First-principles data

Formula; Space group; System; Theory; Maximum distance from Mo to its first-shell neighbors [Å]; Perpendicular strain ε_⊥ along the (001) normal [%]
orthorhombic Mo₅Ta; Cmmm, No. 65; (001) biaxial strain, ε = +1%; DFT-r2SCAN; 2.788; -0.882